{"compound": "Sn5GeSe6", "space_group": "C2/m", "system": "neutral Sn-on-Se antisite (site 1 of 2), 36-atom cell", "method": "r2SCAN meta-GGA", "remark": "doubtful", "total spin moment ms of the cell [Bohr magnetons]": 0.359, "largest local magnetic moment (spin contribution) [Bohr magnetons]": 0.048}
{"compound": "wurtzite magnesium telluride", "space_group": "P6₃mc, No. 186", "system": "Ge incorporated on the Te sublattice (GeTe), on 1 of 18 sublattice sites", "method": "DFT-LDA", "total spin moment ms of the cell [Bohr magnetons]": 2, "largest local magnetic moment (spin contribution) [Bohr magnetons]": 0.289}
{"compound": "Ga₃InSe₄", "system": "neutral Ga vacancy defect (VGa) (site 1 of 3) in a sheet, 32 atoms per supercell", "method": "r²SCAN+rVV10", "remark": "doubtful", "total spin moment ms of the cell [Bohr magnetons]": 0.000, "largest local magnetic moment (spin contribution) [Bohr magnetons]": 0.000}
{"compound": "SrPdBi2O6", "space_group": "R3", "system": "Cu substituting for Pd, 1 in 4", "method": "r2SCAN meta-GGA", "total spin moment ms of the cell [Bohr magnetons]": 3, "largest local magnetic moment (spin contribution) [Bohr magnetons]": 0.980}
{"compound": "triclinic MgS₂O₇ (magnesium disulfate)", "space_group": "P1̄, No. 2", "system": "vanadium incorporated on the S sublattice (4-fold site), on 1 of 8 sublattice sites", "method": "MGGAC", "total spin moment ms of the cell [Bohr magnetons]": 0.998, "largest local magnetic moment (spin contribution) [Bohr magnetons]": 0.703}
{"compound": "Zr2TiNi4Sb4", "space_group": "I-42m", "system": "neutral Ti-on-Ni antisite, 33-atom cell", "method": "DFT (PBEsol)", "remark": "doubtful", "total spin moment ms of the cell [Bohr magnetons]": 0.190, "largest local magnetic moment (spin contribution) [Bohr magnetons]": 0.084}
{"compound": "CdHgTe2", "space_group": "P3m1", "system": "Bi substituting for Te (site 4 of 6), 1 in 24", "method": "r2SCAN meta-GGA", "remark": "doubtful: the moment doesn't fit the electron count, so bands are partly filled on this k-mesh", "total spin moment ms of the cell [Bohr magnetons]": 0.556, "largest local magnetic moment (spin contribution) [Bohr magnetons]": 0.123}
{"compound": "Sr2PAt", "space_group": "R-3m", "system": "neutral At-on-P antisite, 28-atom cell", "method": "r2SCAN meta-GGA", "remark": "doubtful", "total spin moment ms of the cell [Bohr magnetons]": 0.152, "largest local magnetic moment (spin contribution) [Bohr magnetons]": 0.004}